[r²SCAN] La2VZnN (P4/mmm, #123): quadrupole coupling size (V) = 19.8 MHz, highest NQR line (V) = 4.24 MHz, field gradient Vzz (Zn) = 1.08 ×10²¹ V/m², field gradient's asymmetry (Zn) = 0.00, quadrupole coupling size (Zn) = 3.19 MHz, highest NQR line (Zn) = 0.956 MHz
[r²SCAN] Y2Co15Cu2 (R-3m, #166): field gradient Vzz (Y) = 4.34 ×10²¹ V/m², field gradient's asymmetry (Y) = 0.00, field gradient Vzz (Cu) = 1.62 ×10²¹ V/m², field gradient's asymmetry (Cu) = 0.00, quadrupole coupling size (Cu) = 8.59 MHz, highest NQR line (Cu) = 4.30 MHz
[r²SCAN] Ag2Zn4Al5 (Pbam, #55): width of hyperbolic range = 0.00 eV, mean interband ε2 from 800 to 2500 nm = 97
[r²SCAN] ZrTi2Bi (Cmcm): field gradient Vzz (Zr) = -3.26 ×10²¹ V/m², field gradient's asymmetry (Zr) = 0.01, quadrupole coupling size (Zr) = 13.9 MHz, highest NQR line (Zr) = 4.16 MHz, field gradient Vzz (Bi) = 6.14 ×10²¹ V/m², field gradient's asymmetry (Bi) = 0.04
[r²SCAN] Y3PdAg (P-1, #2): field gradient Vzz (Pd) = -8.40 ×10²¹ V/m², field gradient's asymmetry (Pd) = 0.42, quadrupole coupling size (Pd) = 134 MHz, highest NQR line (Pd) = 38.9 MHz, field gradient Vzz (Ag) = 7.64 ×10²¹ V/m², field gradient's asymmetry (Ag) = 0.23
[r²SCAN] Pd12Ga3Sb (P4/mmm, #123): plasma frequency = 3.27 eV, rms Fermi velocity = 3.01 ×10⁵ m/s, resistivity times mean free path = 16.2 ×10⁻¹⁶ Ω m², lowest plasma frequency = 2.74 eV, highest plasma frequency = 3.50 eV, resistivity times mean free path along best axis = 14.2 ×10⁻¹⁶ Ω m²
[r2SCAN with spin–orbit coupling] Be(NO3)2·4H2O (I-42d): valence spin splitting = 0.00 meV, conduction spin splitting = 0.00 meV
[r²SCAN] CoRuZnGa (I-4m2): volume = 13.0 Å³ per atom
[r²SCAN] LaY4Pd5 (P4/mmm): permittivity at 633 nm (ε1) = -5.2, permittivity at 633 nm (ε2) = 12
[r²SCAN] ZrRuRhAl (F-43m, #216): sunlight absorbed by an opaque piece = 48 %, daylight through a 10 nm film = 30 %, mean interband ε2 from 800 to 2500 nm = 34
[r2SCAN+rVV10] PbSnTe2 (R-3m, #166): field gradient Vzz (Pb) = -0.90 ×10²¹ V/m², field gradient's asymmetry (Pb) = 0.00, field gradient Vzz (Sn) = 0.34 ×10²¹ V/m², field gradient's asymmetry (Sn) = 0.00, field gradient Vzz (Te) = -0.22 ×10²¹ V/m², field gradient's asymmetry (Te) = 0.00
[r²SCAN] Rb5Zr2F13 (C2/m, #12): mean Bader charge (Rb) = 0.92 e, mean Bader charge (Zr) = 2.88 e, mean Bader charge (F) = -0.80 e
[r²SCAN] Ti2Co2Ir2ZnGa (P-4m2, #115): energy of formation = -0.65 eV per atom
[r²SCAN] SrRuN3 (P2/m, #10): resistivity times mean free path along worst axis = 69.0 ×10⁻¹⁶ Ω m²
[r²SCAN] Sc2MgPt4Ga (R-3m, #166): states at Fermi level with spin-orbit coupling = 0.44 per eV per atom
[r²SCAN] Mg2Au4Zn3 (C2/m, #12): states at Fermi level with spin-orbit coupling = 0.25 per eV per atom